DFT results

crystal	space group	case	theory	remark	result
O_i in an a-HfO2 stack with Ti3AlC(001) electrodes on both sides	-	located in the electrode at a distance of 4.0 Å from interface #1, areal concentration 7.2×10¹³ cm⁻²	DFT-PBEsol	one site in one model; the oxide holds a little charge at the Fermi level; only its sign was checked against measurements	shift of the electron barrier (positive if the effective work function rises) 0.00 eV
CH3NCH* dissociation into CH3NC* and H* on the Si-terminated C49-TiSi2(021) surface (a < c < b)	-	-	r2SCAN+rVV10//rev-vdW-DF2	the same calculation in rev-vdW-DF2 missed its lab check	activation barrier from the adsorbed reactant 0.76 eV
Cu3Al	No. 59	single Al self-diffusion hop by the vacancy mechanism, 4.19 Å hop, jump vector (-1, 0, 0) in fractional coordinates, a < b	PBEsol + a wind-force scattering model	the same calculation in r2SCAN missed its lab check	electron-wind coefficient K, the wind's effective charge times the resistivity (negative if pushed along the electron flow) (current along the jump) -25 μΩ cm
polar Pca2₁ phase of HfO2 with 6.25 cat.% Al and compensating vacancies on 1.56% of O sites	-	(001) layer strained biaxially by -2%, random alloy modelled by a single Hf30Al2O63 SQS, no domain walls, long axis as 1 and polarization direction as 3, fluorite taken as the nonpolar reference	DFT (LDA)	not checked against measurements	piezoelectric constant d33,f of a clamped film (along its normal) -0.93 pm/V